## Pt<sub>2</sub>AuAg [P2/m, no. 10], under biaxial strain of -0.75% in the (001) plane
EAM (force field) results
energy relative to the unstrained cell: 1.500 meV/atom
mean in-plane stress, positive in tension: -2.076 GPa

## CdMg<sub>2</sub>ZnS<sub>3</sub>Se [Cm, no. 8], under biaxial strain of +1.2% in the (001) plane
r2SCAN results
hole mass (harmonic mean over directions): 0.552 m_e
energy relative to the unstrained cell: 1.132 meV/atom
mean in-plane stress, positive in tension: 0.681 GPa

## Li2TaNbO6 [C2/c]
PBEsol results
calculated band gap: 3.83 eV

## ScMg<sub>2</sub>Se<sub>3</sub>F [P-6m2, no. 187]
PET-OMat-S (machine-learned potential) results
elastic constant C44: 40.21 GPa
Poisson's ratio (Hill average): 0.287
longitudinal speed of sound in a polycrystal: 5.263 km/s
transverse speed of sound in a polycrystal: 2.877 km/s
elastic Debye temperature: 359.2 K

## CdAs [Pbca, no. 61], under biaxial strain of -0.8% in the (001) plane
PBEsol results
volume: 23.2 Å³ per atom

## Sr<sub>2</sub>RuNbO<sub>6</sub> [C2/m, no. 12], under biaxial strain of +0.8% in the (001) plane
RPBE results
magnetic moment: 0.10 μB per atom

## TiSn<sub>2</sub>S<sub>3</sub>Se<sub>3</sub> [P3m1, no. 156], under biaxial strain of -1.5% in the (0001) plane
PET-OMat-S+D3(BJ) (machine-learned potential) results
energy relative to the unstrained cell: 4.195 meV/atom
mean in-plane stress, positive in tension: -2.018 GPa

## SrAl<sub>2</sub>HfO<sub>6</sub> [P4/mmm, no. 123]
PBE0@PBE results
calculated band gap: 4.66 eV

## RuCo<sub>4</sub>Si<sub>10</sub> [I4/mmm, no. 139]
GFN1-xTB (tight binding) results
volume: 14.2 Å³ per atom

## KPb<sub>2</sub>Br<sub>5</sub> [I4/mcm, no. 140]
PBE results
volume: 33.8 Å³ per atom

## Sn<sub>2</sub>HfGeAs<sub>4</sub> [Cm, no. 8]
r2SCAN results
hole mass (harmonic mean over directions): 0.696 m_e

## Ge<sub>2</sub>ZrSiO<sub>6</sub> [Amm2, no. 38]
PBEsol results
hole mass (harmonic mean over directions): 0.847 m_e